Simulation summary

We ran sX-LDA on Sr2LaNbO6 [C2/m, No. 12] and found that its theoretical band gap is 4.51 eV.

When SrSiOSe2 [P2_12_12_1, No. 19] is calculated with HSE06, the theoretical band gap is 4.38 eV.

We ran PBEsol on Mg4CdZnS6 [P2/m, No. 10] and found that its theoretical band gap is 1.40 eV.

When TaTi2S2Se4 [Cm, No. 8] (lattice parameters set to TaSn2S2Se4 values) is calculated with HSE06+D3(BJ), the theoretical band gap is 0.00 eV.

We ran PBEsol+DMFT on PtNi3S6 [R3, No. 146] and found that its theoretical band gap is 0.00 eV.

We ran LDA on KBaP [F-43m, No. 216] and found that its theoretical band gap is 1.08 eV.

We ran HSE06 on LaCoC2 [P4_1, No. 76] and found that its theoretical band gap is 0.37 eV.

When MoSn2 [Fddd] is calculated with LDA, the theoretical band gap is 0.00 eV.

When SrCa4MgO6 [C2/m, No. 12] is calculated with DSH, the theoretical band gap is 7.01 eV.

When InAl4Sb4As [I-4, No. 82] is calculated with rSCAN, the theoretical band gap is 1.52 eV.

We ran r2SCAN on Fe5PtPdNi [Amm2] (+1% biaxial strain in the (001) plane, other dimensions held) and found that its theoretical band gap is 0.00 eV.

We ran PBEsol on MgZnCo4S8 [F-43m] (-2% biaxial strain in the (111) plane) and found that its theoretical band gap is 0.49 eV.

We ran LC-ωPBE on KCdFBrCl [Pm, No. 6] (Pm ordered phase, 57% dissimilar pairs) and found that its theoretical band gap is 9.86 eV.

We ran PBEsol on NaScRuH6 [F-43m, No. 216] (lattice parameters set to NaLaRuH6 values) and found that its theoretical band gap is 2.08 eV.

We ran r2SCANh on Ca4MgCdP2As2 [Cm] (+1% biaxial strain in the (001) plane, other dimensions held) and found that its theoretical band gap is 2.16 eV.

When Ba2CrNbO6 [Fm-3m, No. 225] (+0.8% [111] uniaxial strain) is calculated with r2SCAN+rVV10 (remark: not the ground state), the theoretical band gap is 1.66 eV.

We ran PBEsol on Au5InF8 [R-3m, No. 166] and found that its theoretical band gap is 0.00 eV.

We ran CAM-B3LYP on Sr2HfPbO6 [R3, No. 146] and found that its theoretical band gap is 7.04 eV.

We ran vdW-DF-cx on AsSe2 [R-3m, No. 166] and found that its theoretical band gap is 0.00 eV.

When Ba2SeH2 [I4/mmm, No. 139] (under uniaxial strain of +1.6% in the [100] direction, other dimensions fixed) is calculated with WC, the theoretical band gap is 1.88 eV.

We ran evGW0@r2SCAN on alpha-cristobalite germanium dioxide and found that its theoretical band gap is 6.80 eV. When GeO2 (rutile, P42/mnm) is measured, the band gap is 4.68 eV.

When tellurium dioxide [C2/c, No. 15] is calculated with HSE06+D3, the theoretical band gap is 3.84 eV. Experimentally, TeO2 (α, P41212) has an optical gap of 3.75 eV.

We ran r2SCAN on Fe3Pd2Ni [Imma, No. 74] (biaxially strained by +0.8% in the (001) plane) and found that its theoretical band gap is 0.00 eV.

When C6H7NO3 [P21/m] (at 6 GPa) is calculated with HSE03, the theoretical band gap is 3.44 eV.

When GaAl3BP5 [R3m, No. 160] (biaxially strained by -1% in the (10-10) plane) is calculated with HSE06, the theoretical band gap is 1.80 eV.

We ran LDA on Zr3ZnIn2 [P4/mmm, No. 123] and found that its theoretical band gap is 0.00 eV.

We ran HSE06 on In2Au2Al3Sb7 [R3m, No. 160] and found that its theoretical band gap is 0.00 eV.

We ran vdW-DF-cx on W4Ir2PtAg [Pmm2, No. 25] and found that its theoretical band gap is 0.00 eV.

When C13H10N4O5 [C2] is calculated with HSE06+D3(BJ), the theoretical band gap is 2.88 eV.

We ran rVV10 on C26H10F4S4 [P21/c] (at 1.5 GPa) and found that its theoretical band gap is 1.81 eV.

We ran HSE06+D3 on ScTaS4 [P2/m] (+1.6% biaxial strain in the (100) plane) and found that its theoretical band gap is 0.93 eV.

We ran OFR2 on Co3Si [P6_3/mmc, No. 194] and found that its theoretical band gap is 0.00 eV. Measurements on Co3Si (phase not stated) find a band gap of 0 eV (metallic, no gap).